Computed values

Au2Ga2SeTe3 in #42 (on the lattice of In2Ga2SeTe3) was studied in PBE (remark: doubtful), where its DOS within ~0.2 eV of EF equals 0.099 states/eV per atom.
Ta5CrC3N3 in #44 was studied in PBE (remark: doubtful: it includes the strain energy of another functional's geometry), where its heat of formation equals -0.70 eV/atom.